Simulation summary

DFT-r2SCAN gives Ca4SnSe2S3 in R-3m a shear modulus of 38 GPa and a Young's modulus of 93 GPa.

DFT-r2SCAN gives CaCo4B in P6/mmm, no. 191 an energy of formation of -0.04 eV per atom.

DFT-r2SCAN predicts that Ag2CuAsS4 in Pmn2_1, no. 31 has a net moment of 0.00 μB per atom.

r2SCAN+rVV10 gives Ag4Ga3AlTe8 in P-4 a calculated band gap of 0.96 eV.

r2SCAN+rVV10 gives a (201) slab of BaSb2Te4 in Pnma, no. 62 (remark: may be polar) a surface energy of 0.42 J/m².

DFT-r2SCAN predicts that Ba9W7O27 in R-3m, no. 166 (remark: the magnetic order is undecided) has a largest atomic moment of 0.31 μB, a magnetisation of 0.02 T and a size of the spin polarisation at Fermi level of 12 %.

DFT-r2SCAN gives Zn2GaAlAs2S2 in Pm, no. 6 a shear modulus of 40 GPa and a Young's modulus of 102 GPa.

DFT-r2SCAN predicts that Y3CoSi3I in R3m has a largest atomic moment of 1.01 μB, a magnetisation of 0.00 T, a size of the spin polarisation at Fermi level of 0.00 % and a lead of parallel spins over the best other order of -20 meV per magnetic atom.

DFT-r2SCAN predicts that Lu2Hf3 in Cmme, no. 67 has a bulk modulus of 68 GPa.

DFT-HSE06 predicts that Na2ZnNiO4 in P4_122, no. 91 has a calculated band gap of 2.49 eV.

DFT-HSE06 gives Si7C3O2N4 in Cmc2_1, no. 36 a calculated band gap of 5.17 eV.

r2SCAN+rVV10 predicts that RbSnGeSiP3 in Pnma, no. 62 has a density of 3.67 g/cm³, an energy above competing phases of -11 meV/atom and a cohesive energy of 3.74 eV/atom.

DFT-r2SCAN predicts that Hf3Os4Sn in P4/mmm has a shear modulus of 133 GPa and a Young's modulus of 337 GPa.

r2SCANh predicts that CsCa8Ga8GeTa3Si6O42 in P1, no. 1 has an energy of formation of -2.85 eV per atom.

DFT-r2SCAN predicts that a neutral vacancy on the Ni sublattice in W3Ni4Pt2 in Immm, no. 71 has a change of the net moment by a vacancy of 0.00 μB.

DFT-r2SCAN gives NaLa4Pd15 in P4/mmm a bulk modulus of 116 GPa.